Calculated properties

Crystal  Space group  System  Theory  Result
matteuccite (NaHSO4·H2O)  -  (010) surface plane, terminated by O (out of HO) over H (out of HO) and H  r²SCAN  offset of occupied surface levels above the VB edge 0.41 eV; mean of the two principal surface stresses (tension positive) 0.6 N/m
(110) AlVO4 surface  C2221, no. 20  terminated by O over AlVO2  r²SCAN  offset of occupied surface levels above the VB edge 0.48 eV; mean of the two principal surface stresses (tension positive) -0.1 N/m
(111) CaCuO2 surface  Cmmm, no. 65  terminated by a half-occupied layer of O over O and CaCu  r²SCAN  offset of occupied surface levels above the VB edge 0.36 eV; mean of the two principal surface stresses (tension positive) 1.1 N/m
HfVO4  I41md  (100) surface, ending in O over O and Hf2V2O4  r2SCAN+U  offset of occupied surface levels above the VB edge 0.49 eV; mean of the two principal surface stresses (tension positive) 1.0 N/m
(10-14) RbScO2 surface  R-3m, no. 166  terminated by O over RbSc  r²SCAN  offset of occupied surface levels above the VB edge 0.18 eV; mean of the two principal surface stresses (tension positive) 1.5 N/m
(100) SrVHTeO6 surface  P21/c, no. 14  terminated by O over VO  r²SCAN  offset of occupied surface levels above the VB edge 0.40 eV; mean of the two principal surface stresses (tension positive) 0.3 N/m
Cs2B12H12  Fm-3  (110) surface, ending in H over 2 H, B and B2H2  r²SCAN  offset of occupied surface levels above the VB edge 0.39 eV; mean of the two principal surface stresses (tension positive) 0.0 N/m
Ba4In2O7  Cmcm  (021) surface, ending in half a plane of In over Ba  r2SCAN+rVV10  offset of occupied surface levels above the VB edge 0.19 eV; depth of empty surface states below the conduction band minimum 0.55 eV; mean of the two principal surface stresses (tension positive) 0.8 N/m
(10-1) C14H18O12S2Zn surface  P-1, no. 2  terminated by O (out of CH2O2S) over H2O (out of H4O), 2 H (out of H4O), CH2OS (out of CH2O2S) and C  r2SCAN+rVV10  offset of occupied surface levels above the VB edge 0.64 eV; mean of the two principal surface stresses (tension positive) 0.4 N/m
(100) BaAl4Sb2O12 surface  I4/m, no. 87  terminated by a half-occupied layer of Ba over 2 O  r²SCAN  offset of occupied surface levels above the VB edge 1.29 eV; depth of empty surface states below the conduction band minimum 1.67 eV; mean of the two principal surface stresses (tension positive) 1.6 N/m
YCuO3  Pbcm  (100) surface, ending in YO2 over O  r²SCAN  offset of occupied surface levels above the VB edge 0.33 eV; depth of empty surface states below the conduction band minimum 0.30 eV; mean of the two principal surface stresses (tension positive) 0.3 N/m
B6P  R-3m  (10-11) surface, ending in P over B  r²SCAN  offset of occupied surface levels above the VB edge 0.74 eV; depth of empty surface states below the conduction band minimum 0.47 eV; mean of the two principal surface stresses (tension positive) 3.1 N/m